ordered Mg$_{0.75}$Zn$_{0.25}$Te in I$\bar{4}$2m (temperature: 300) was studied in DFT (r2SCAN), where its lattice thermal conductivity along c at 300 K by the Boltzmann equation in r2SCAN equals 11.94 W/(m K).
Sc$_3$Se$_2$S$_2$ in C2/m was studied in r2SCAN+rVV10, where its density equals 3.95 g/cm³, its energy above competing phases equals 15 meV/atom, its cohesive energy equals 5.56 eV/atom and its states at Fermi level equals 0.34 per eV per atom.
zinc-blende AlSb (temperature: 300) was studied in hybrid DFT (HSE06), where its lattice thermal conductivity along c at 300 K by the Boltzmann equation in HSE06 equals 60.61 W/(m K). As measured, it has a thermal conductivity of 57 W/(m K) (zincblende, 298 K).
Within r2SCAN+rVV10, for the best-conducting or the mean polarisation, Sr$_2$Ni in Pnma (wavelength: 633, thickness: 10) is found to have an energy of the lowest plasmon for the best-conducting or the mean polarisation of 5.82 eV.
TlEr$_3$Te$_2$ in C2/m was studied in r2SCAN+rVV10, where its bulk modulus equals 61 GPa.
Within r2SCAN+rVV10, Ag$_2$HgSiSeS$_3$ in Cm is found to have a bulk modulus of 52 GPa.
CaSnO$_3$ in I4/mcm was studied in MPB, on r2SCAN with the gap of HSE06, where its least pitch of two waveguides at 450 nm equals 893 nm.
MgZr$_4$N$_5$ in I4/m was studied in r2SCAN with the coupling to phonons, where its Sommerfeld coefficient γ in r2SCAN, with any correction for spin-orbit coupling equals 6.92 mJ/(mol K²).
La$_3$In$_2$Ga$_3$O$_{12}$ in Ia$\bar{3}$d was studied in DFT (r2SCAN), where its calculated band gap equals 3.48 eV.
Within an optimally tuned hybrid (PBE-based, with a spin-orbit correction), InSe3 in P1 is found to have a calculated excess of the least direct gap over the band gap, by the optimally tuned hybrid of 0.06 eV.
Within r2SCAN+rVV10, Pr3BiTe2 in Cmmm is found to have a formation energy of -1.56 eV per atom.
InGeS$_3$ in P$\bar{3}$1m was studied in r2SCAN+rVV10, where its magnetic moment equals 0.00 μB per atom.
La$_3$SbN$_2$ in Pmmn was studied in Boltzmann equation in r2SCAN, where its share of the lattice thermal conductivity that is tunnelling between modes at 300 K by the Boltzmann equation in r2SCAN equals 5.32 %, its ratio of the best direction's lattice thermal conductivity to the worst's at 300 K by the Boltzmann equation in r2SCAN equals 1.24, its lattice thermal conductivity in its worst direction at 300 K by the Boltzmann equation in r2SCAN equals 3.01 W/(m K), its mean width of the phonons, as a share of their frequency, at 300 K by the Boltzmann equation in r2SCAN equals 1.97 % and its mean lattice thermal conductivity at 300 K by the Boltzmann equation in r2SCAN equals 3.28 W/(m K).
tetragonal TlSe in I4/mcm was studied in HSEsol, where its magnetic moment equals 0.00 μB per atom.
Within DFT (r2SCAN), Nb$_7$B$_4$C$_4$ in Immm is found to have a plasma energy in r2SCAN of 3.83 eV, a resistivity at 300 K of a square wire 8 nm wide in r2SCAN of 37.4 μΩ cm, a phonon-limited resistivity at 77 K by Ziman's formula in r2SCAN of 2.92 μΩ cm, a Drude lifetime of the electrons at 300 K in r2SCAN of 12.0 fs, a rise of the phonon-limited resistivity with temperature at 300 K in r2SCAN of 0.421 % per K and a ratio of the highest to the lowest resistivity by direction in r2SCAN of 3.24.
Within DFT (PBEsol), D03 Ti$_3$Nb is found to have a formation energy of 0.08 eV per atom.
Al$_2$SiTe in I$\bar{4}$2d was studied in DFT (r2SCAN), where its electronic permittivity by r2SCAN equals 9.69.
Mo$_2$C in P$\bar{3}$1m was studied in DFT (PBEsol), where its phonon-limited resistivity at 300 K equals 41.1 μΩ cm. As measured, Mo2C (hexagonal, P63/mmc) has a resistivity of 71 μΩ cm.
Mn$_2$O$_6$Y in P$\bar{3}$1m, #162 was studied in DFT (r2SCAN), where its magnetic moment equals 0.56 μB per atom.
Within r2SCAN+rVV10, LaRhBi2 in P4/nmm (remark: the magnetic order is undecided) is found to have a largest atomic moment of 0.42 μB, a magnetisation of 0.05 T, a size of the spin polarisation at Fermi level of 7 % and a lead of parallel spins over the best other order of 1 meV per magnetic atom.
Tc$_2$Ge in I4/mmm was studied in DFT (r2SCAN), where its formation energy equals -0.11 eV per atom.
LiCa$_2$Nb$_3$O$_{10}$ in P2$_1$/c was studied in DFT (r2SCAN), where its calculated band gap equals 2.72 eV.
The (11$\bar{2}$) face of PaHfCo$_2$ in P2$_1$/m (non-spin-polarized) was studied in DFT (r2SCAN), where its work function equals 3.69 eV.
Within DFT (r2SCAN), AgInSnS4 in Imma is found to have a lattice thermal conductivity in its best direction at 300 K by the Boltzmann equation in r2SCAN of 2.45 W/(m K).
Within r2SCAN+rVV10, the (011) face of KBaPSe$_4$ in Pnma is found to have a surface energy of 0.28 J/m².
Within r2SCAN+U, Sc$_2$TiO$_5$ in Cmc2$_1$ is found to have a formation energy of -3.71 eV per atom.
Within Meep, on r2SCAN, V$_2$P in Pnma is found to have a wire-grid extinction ratio at 193 nm of 23.1 dB and a wire-grid transmittance at 193 nm of 34 %.
Within DFT (r2SCAN), inverse spinel MgIn$_2$S$_4$ in Imma is found to have a shear modulus of 29 GPa and a Young's modulus of 77 GPa.
Within r2SCAN+rVV10, NiAs-type ScTe is found to have a width of the hyperbolic range of photon energy of 0.00 eV, a chroma C* of 7, a lightness L* of 55, a redness a* of 7, a yellowness b* of -3 and a least plasma energy over polarisations of 2.76 eV.
Within DFT (r2SCAN), Ca$_6$N$_3$I$_2$Cl in P$\bar{3}$m1 is found to have a density of 3.68 g/cm³, an energy above competing phases of 9 meV/atom and a cohesive energy of 4.08 eV/atom.
MgAl$_2$Te$_4$ in I$\bar{4}$ was studied in AMSET without the carriers' screening of phonons (r2SCAN's bands fitted to HSE06's, with spin-orbit coupling), where its share of polar phonons in the pure crystal's scattering of electrons at 300 K equals 93 %, its ratio of the best axis's peak power factor with electrons at 300 K by AMSET to the worst axis's at that doping equals 1.1, its peak power factor with electrons at 300 K by AMSET along the best axis equals 14.3 μW/(cm K²), its conductivity with 10¹⁹ electrons per cm³ at 300 K by AMSET equals 79 S/cm and its mobility with 10¹⁹ electrons per cm³ at 300 K by AMSET equals 50 cm²/(V s).
C$_2$F$_4$ in P2$_1$/c was studied in BSE on r2SCAN, where its linear dichroism of the C K edge equals 14.59 Mb and its depth of the C K edge's first peak under the conduction band by the Bethe-Salpeter equation equals 7.0 eV.